DFT results

Calculations on spinel MgV2O4 (Fd-3m) (+1.6% uniaxial strain along [001]) with MS-B86bl (remark: not the ground state) yield a magnetization M of 0.6 μB/atom.
Calculations on MnGa4 (Im-3m) (at 4 GPa) with GGA-PBEsol yield a magnetization M of 0.0 μB/atom.
With GGA-PBEsol, we obtain for RuCoPbO6 (P312) (at 2 GPa) a magnetization M of 0.1 μB/atom.
With LAK, we obtain for L10 MnPd (P4/mmm) (+1% biaxial strain in the (001) plane, other dimensions held) a magnetization M of 0.0 μB/atom.
With HSE06+SOC, we obtain for FrOsF6 (R-3m) a magnetization M of 0.4 μB/atom.
Calculations on MgSc3Co2 (P4/mmm) with PBEsol+SOC yield a magnetization M of 0.1 μB/atom.
Calculations on TiAu5 (Cmmm) with HSE yield a magnetization M of 0.2 μB/atom.
Calculations on CsLiMnTe2 (I-4m2) (+1.6% biaxial strain in the (001) plane, other dimensions held) with HSE (remark: not the ground state) yield a magnetization M of 1.0 μB/atom.
With PBEsol+SOC, we obtain for Cu2CrAlO4 (C2/m) a magnetization M of 0.0 μB/atom.
Calculations on HfV3S3Se5 (Pm) with rVV10 yield a magnetization M of 0.3 μB/atom.
With rVV10, we obtain for WVS3Se (P3m1) (+1.5% biaxial strain in the (0001) plane) a magnetization M of 0.1 μB/atom.
Calculations on Zr2VFe3 (R-3m) with mTASK (remark: doubtful) yield a magnetization M of 0.6 μB/atom.
Calculations on AcCuSeO6 (P312) (on the lattice of AcCuTeO6) with r2SCANh yield a magnetization M of 0.2 μB/atom.
With LDA, we obtain for Ca2FeO3 (P-3m1) a magnetization M of 0.7 μB/atom.
With WC, we obtain for PdNi2Ga (P4/mmm) a magnetization M of 0.2 μB/atom.
Calculations on VAu (P4/nmm) (on the lattice of TiAu) with HSE yield a magnetization M of 0.9 μB/atom.